First-principles data

TaNbMoMn in P4mm, (110) surface, 6.6 Å film
functional: r²SCAN+rVV10
remark: doubtful: the cells may be in different spin or electronic states, so their differences needn't come from the stated change
average DOS within approximately ±0.2 eV of the Fermi level: 0.799 states/eV per atom

Rh2NiGe in Fm-3m, (110) surface, 4.2 Å film
functional: HSE06
remark: doubtful: it includes the strain energy of another functional's geometry
surface energy γ: 1.41 J/m^2

Mg-Pt compound MgPt3 in I4/mmm
functional: LDA
average DOS within approximately ±0.4 eV of the Fermi level: 0.703 states/eV per atom

SrIrCoSi2 (strontium iridium cobalt silicide) in I-4m2, (100) surface plane, 6.0 Å thin film
functional: PBEsol
average DOS within approximately ±0.2 eV of the Fermi level: 0.578 states/eV per atom

SrPdAgAs2 (strontium palladium silver arsenide) in P4/nmm, (100) surface plane, 4.4 Å thin film
functional: PBEsol
surface energy γ: 0.83 J/m^2

URuAl in P-62m, neutral Ru vacancy (next to 6 Al and 3 U), 27-atom cell
functional: PBEsol
average nearest-neighbor outward relaxation at the defect site: -0.123 Å
maximum host-atom displacement: 0.416 Å

NbVAs2Te2 in C2/c
functional: LDA
average DOS within approximately ±0.4 eV of the Fermi level: 0.722 states/eV per atom
spin polarisation in the vicinity of the Fermi level: 33.34 %
maximum site-projected spin moment: 1.079 μ_B

Zn2SiO4 in I-42d, vanadium on the silicon site, 1 of 4 replaced
functional: PBEsol
ΔE_sub: 2.09 eV

Ta-Nb-Mo compound TaNb4Mo5 in P4/mmm
functional: r2SCAN
unit cell dimension a: 3.218 Å
length of lattice vector c: 16.10 Å

BaMnIrAs2 in I-4m2, (100) surface, 3.9 Å film
functional: optB86b-vdW+SOC
remark: not the ground state
WF: 4.10 eV

Si2GeSn in P1, Mg_Sn center (next to 4 Si), 1 of 8 replaced
functional: HLE17
remark: doubtful
calculated HOMO-LUMO gap: 0.315 eV

Ca2MnNi4As3 in P-4m2
functional: LDA
remark: not the ground state
average DOS within approximately ±0.4 eV of the Fermi level: 0.659 states/eV per atom
spin polarisation in the vicinity of the Fermi level: 1.00 %
maximum site-projected spin moment: 3.776 μ_B

Ca2MgTe2S in Immm
functional: DSH
50th-percentile optical transition energy: 6.458 eV

Cs3PtO4 (cesium platinum oxide) in I4/mmm, Se_O center, 1 of 16 replaced
functional: rev-vdW-DF2
remark: doubtful: it includes the strain energy of another functional's geometry
ΔE_sub: 2.13 eV

Sc-Ir-Bi compound ScIrBi in F-43m, (110) surface plane, 4.5 Å thin film
functional: LDA
average DOS within approximately ±0.2 eV of the Fermi level: 1.010 states/eV per atom

Gd-Pd-Tl compound GdPdTl in P-62m, (10-10) surface plane, 6.7 Å thin film
functional: PBEsol
WF: 3.16 eV

BSi2P in I-42d, Sb_P center, 1 of 16 replaced
functional: vdW-DF-cx
calculated largest energy gap near the Fermi level: 0.231 eV
calculated HOMO-LUMO gap: 0.231 eV

Hf-Pd-Cu compound Hf2PdCu2 in P4/mbm, (100) surface plane, 10.2 Å thin film
functional: HSE06
average DOS within approximately ±0.2 eV of the Fermi level: 0.554 states/eV per atom

Rh-Co compound RhCo in P4mm
functional: r2SCAN
net magnetization: 1.36 μB/atom

LaAgMo2O8 in I-4, Zn substituting for Ag, 1 in 4
functional: r2SCAN
ΔE_sub: 0.04 eV

LaAuGa2 in Cmcm
functional: r2SCAN
Debye temperature ΘD from the average sound velocity: 256.8 K

Nb2WMoSe8 (niobium tungsten molybdenum selenide) in P3m1, vanadium on the niobium site (site 1 of 2), 1 of 8 replaced
functional: r²SCAN+rVV10
unit cell dimension a: 3.376 Å
length of lattice vector c: 26.10 Å
mean dopant–neighbour distance over the 6 closest atoms: 2.534 Å
relative change in volume per atom: -0.017 %

Sb4As2TeS3 in Cm
functional: HSE06+D3
average volume per atom: 25.7 Å^3/atom

Hf-Ni-Zn-Al compound Hf2Ni4ZnAl in P-3m1, (11-20) surface plane, 10.1 Å thin film
functional: r²SCAN+rVV10
WF: 4.52 eV

Hf3C2Si in P6_3/mmc, neutral B_i center, 36-atom host supercell, chemical potentials taken from the elemental phases
functional: SevenNet-0 (machine-learned potential)
defect formation enthalpy ΔHf: -0.07 eV

BaSrCoWO6 in F-43m, neutral V_Ba center, 40-atom host supercell, chemical potentials taken from the elemental phases
functional: r2SCAN
remark: not the ground state; doubtful: the reference from which the result counts may be unsound
defect formation enthalpy ΔHf: 5.90 eV

Cr-Al compound CrAl8 in I4/mmm, (001) surface plane, 3.9 Å thin film
functional: r2SCAN
remark: doubtful
average DOS within approximately ±0.2 eV of the Fermi level: 0.563 states/eV per atom
spin polarisation in the vicinity of the Fermi level: -11.09 %

Sc-Pt-Pd compound Sc2PtPd in Fm-3m, (110) surface plane, 11.5 Å thin film
functional: SevenNet-l3i5 (machine-learned potential)
surface energy γ: 0.83 J/m^2

Ti-Mn-Cu compound Ti8MnCu3 in P4/mmm, Pt_Cu center (site 1 of 2), 1 of 12 replaced
functional: r2SCAN
unit cell dimension a: 2.955 Å
length of lattice vector c: 20.71 Å
mean dopant–neighbour distance over the 12 closest atoms: 2.799 Å
relative change in volume per atom: 0.349 %

CuAlSnSe4 in Imma, Ni substituting for Cu, 1 in 4
functional: r²SCAN+rVV10
remark: doubtful: the moment doesn't fit the electron count, so bands are partly filled on this k-mesh
total spin magnetic moment of the cell: 1.137 μ_B
maximum site-projected spin moment: 1.006 μ_B

Ca2Pd3AgSb4 (calcium palladium silver antimonide) in P-4m2, neutral V_Ca center, simulation box of 30 atoms
functional: v2-sregTM
average DOS within approximately ±0.4 eV of the Fermi level: 0.456 states/eV per atom

B1 PbS, Ag_Pb center, 1 of 16 replaced
functional: r²SCAN+rVV10
unit cell dimension a: 5.894 Å
mean dopant–neighbour distance over the 6 closest atoms: 2.882 Å
relative change in volume per atom: -2.661 %